Calculated properties

Q: What does r2SCAN meta-GGA give for Hg2(CN)Cl in P4mm?
A: The ε<sub>∞</sub> is 3.92.

Task: estimate the r2SCAN meta-GGA result for TaCsB<sub>2</sub>O<sub>6</sub> in Pmn2<sub>1</sub>, #31.
Answer: ε<sub>∞</sub> 3.21, min. optical phonon freq. (Γ point) 14 cm-1, wavenumber of the highest vibrational mode at the Brillouin zone center with TO–LO splitting 1533 cm-1 and mean infrared-active phonon frequency 119 cm-1

Task: estimate the r2SCAN meta-GGA result for NaAsF<sub>6</sub> in I4/m, #87.
Answer: ε<sub>∞</sub> 1.73, min. optical phonon freq. (Γ point) 15 cm-1 and wavenumber of the highest vibrational mode at the Brillouin zone center with TO–LO splitting 734 cm-1

Task: estimate the r2SCAN meta-GGA result for Sr2I3Br in P21.
Answer: ε<sub>∞</sub> 3.59

Q: What does r2SCAN meta-GGA give for rhombohedral Sn<sub>2</sub>K<sub>2</sub>O<sub>3</sub> in R-3m, #166?
A: The ε<sub>∞</sub> is 4.63, the minimum optical vibrational frequency is -47 cm-1 and the wavenumber of the highest vibrational mode at the Brillouin zone center with TO–LO splitting is 756 cm-1.

Measurements on MgF2 (rutile, P42/mnm) find an electronic permittivity of 1.9.
Q: What does r2SCAN meta-GGA give for MgF2 in I4/m?
A: The ε<sub>∞</sub> is 1.76.

Q: What does r2SCAN meta-GGA give for ordered CaHf<sub>0.5</sub>Ti<sub>0.5</sub>O<sub>3</sub> in P2<sub>1</sub>/c, #14?
A: The ε<sub>∞</sub> is 4.76, the min. optical phonon freq. (Γ point) is 95 cm-1, the wavenumber of the highest vibrational mode at the Brillouin zone center with TO–LO splitting is 802 cm-1 and the mean infrared-active phonon frequency is 169 cm-1.

Q: What does r2SCAN meta-GGA give for SnCaP<sub>2</sub>Se<sub>6</sub> in Pc, #7?
A: The ε<sub>∞</sub> is 7.59, the min. optical phonon freq. (Γ point) is 32 cm-1 and the wavenumber of the highest vibrational mode at the Brillouin zone center with TO–LO splitting is 480 cm-1.

Q: What does r2SCAN meta-GGA give for ThNI in P4/nmm, #129?
A: The ε<sub>∞</sub> is 5.58.

Task: estimate the r2SCAN meta-GGA result for SrC<sub>4</sub>O<sub>4</sub> in I4/mcm, #140.
Answer: ε<sub>∞</sub> 3.12, min. optical phonon freq. (Γ point) 111 cm-1 and wavenumber of the highest vibrational mode at the Brillouin zone center with TO–LO splitting 1829 cm-1

Q: What does r2SCAN meta-GGA give for ordered K<sub>0.5</sub>Na<sub>0.5</sub>GaSe<sub>2</sub> in I422, #97?
A: The ε<sub>∞</sub> is 5.52.

Task: estimate the r2SCAN meta-GGA result for SnBeF<sub>4</sub> in C222<sub>1</sub>, #20.
Answer: ε<sub>∞</sub> 2.47, min. optical phonon freq. (Γ point) 44 cm-1 and wavenumber of the highest vibrational mode at the Brillouin zone center with TO–LO splitting 902 cm-1

Q: What does r2SCAN meta-GGA give for ScPbAgS<sub>3</sub> in Imm2, #44?
A: The ε<sub>∞</sub> is 8.81, the minimum optical vibrational frequency is 38 cm-1, the wavenumber of the highest vibrational mode at the Brillouin zone center with TO–LO splitting is 325 cm-1, the maximum principal refractive index n<sub>max</sub> is 3.07 and the maximum principal value of the scandium Born effective charge tensor is 4.95 e.

Task: estimate the r2SCAN meta-GGA result for Rb2CuRhBr6 in P-3m1.
Answer: ε<sub>∞</sub> 4.98

Task: estimate the r2SCAN meta-GGA result for Pb3LaO4Cl in I4mm.
Answer: ε<sub>∞</sub> 5.24

Task: estimate the r2SCAN meta-GGA result for Ba<sub>2</sub>ReO<sub>5</sub>CN in P4mm, #99.
Answer: ε<sub>∞</sub> 3.49

Task: estimate the r2SCAN meta-GGA result for wolframite-type NbInO<sub>4</sub>.
Answer: ε<sub>∞</sub> 4.84, min. optical phonon freq. (Γ point) 119 cm-1 and wavenumber of the highest vibrational mode at the Brillouin zone center with TO–LO splitting 823 cm-1

Measurements on CuCl (F-43m) find an electronic permittivity of 3.7.
Task: estimate the r2SCAN meta-GGA result for γ-CuCl.
Answer: ε<sub>∞</sub> 4.53

Q: What does r2SCAN meta-GGA give for NaBiF6 in No. 148?
A: The ε<sub>∞</sub> is 2.15.

Q: What does r2SCAN meta-GGA give for phenakite-type Be<sub>2</sub>GeO<sub>4</sub>?
A: The ε<sub>∞</sub> is 2.98.

Q: What does r2SCAN meta-GGA give for TiGeO<sub>4</sub> in Cmmm, #65?
A: The ε<sub>∞</sub> is 5.38, the min. optical phonon freq. (Γ point) is 118 cm-1 and the wavenumber of the highest vibrational mode at the Brillouin zone center with TO–LO splitting is 826 cm-1.

Task: estimate the r2SCAN meta-GGA result for MnLiO<sub>4</sub> in Cmcm, #63.
Answer: ε<sub>∞</sub> 3.59, minimum optical vibrational frequency 99 cm-1, wavenumber of the highest vibrational mode at the Brillouin zone center with TO–LO splitting 1046 cm-1 and Li vibrational wavenumber (in phase with its own images) 308 cm-1

Task: estimate the r2SCAN meta-GGA result for Re<sub>2</sub>WMg<sub>2</sub>O<sub>12</sub> in Pbcn, #60.
Answer: ε<sub>∞</sub> 2.59, min. optical phonon freq. (Γ point) 34 cm-1 and wavenumber of the highest vibrational mode at the Brillouin zone center with TO–LO splitting 1042 cm-1

Q: What does r2SCAN meta-GGA give for ZnCsI<sub>3</sub> in P-1, #2?
A: The ε<sub>∞</sub> is 3.18, the min. optical phonon freq. (Γ point) is 15 cm-1 and the wavenumber of the highest vibrational mode at the Brillouin zone center with TO–LO splitting is 215 cm-1.

Q: What does r2SCAN meta-GGA give for CuKS in Pnma, #62?
A: The ε<sub>∞</sub> is 3.69, the min. optical phonon freq. (Γ point) is 25 cm-1, the wavenumber of the highest vibrational mode at the Brillouin zone center with TO–LO splitting is 428 cm-1 and the mean infrared-active phonon frequency is 90 cm-1.

Q: What does r2SCAN meta-GGA give for Tb<sub>2</sub>Si<sub>2</sub>O<sub>7</sub> in Pnma, #62?
A: The ε<sub>∞</sub> is 3.14, the minimum optical vibrational frequency is 68 cm-1, the wavenumber of the highest vibrational mode at the Brillouin zone center with TO–LO splitting is 1073 cm-1 and the width of the negative-permittivity region between 770 and 1250 cm⁻¹ is 53 cm-1.

Q: What does HSE06 hybrid DFT give for NaO<sub>2</sub>H in Cm, #8?
A: The ε<sub>∞</sub> is 2.26, the min. optical phonon freq. (Γ point) is 107 cm-1 and the wavenumber of the highest vibrational mode at the Brillouin zone center with TO–LO splitting is 3030 cm-1.

Task: estimate the DFT (PBEsol) result for CaZrF6 in P42/m.
Answer: ε<sub>∞</sub> 2.56, min. optical phonon freq. (Γ point) 34 cm-1, wavenumber of the highest vibrational mode at the Brillouin zone center with TO–LO splitting 631 cm-1 and mean infrared-active phonon frequency 80 cm-1

Q: What does r2SCAN meta-GGA give for VB<sub>2</sub>PO<sub>8</sub> in P-4, #81?
A: The ε<sub>∞</sub> is 3.01, the min. optical phonon freq. (Γ point) is 61 cm-1 and the wavenumber of the highest vibrational mode at the Brillouin zone center with TO–LO splitting is 1211 cm-1.

Task: estimate the r2SCAN meta-GGA result for LiAsF6 in R-3.
Answer: ε<sub>∞</sub> 1.99, minimum optical vibrational frequency 106 cm-1, wavenumber of the highest vibrational mode at the Brillouin zone center with TO–LO splitting 753 cm-1 and Li vibrational wavenumber (in phase with its own images) 324 cm-1

Task: estimate the r2SCAN meta-GGA result for Tl<sub>2</sub>SeO<sub>3</sub> in Cm, #8.
Answer: ε<sub>∞</sub> 4.61

Q: What does r2SCAN meta-GGA give for SnZnSe<sub>2</sub> in R3m, #160?
A: The ε<sub>∞</sub> is 9.01.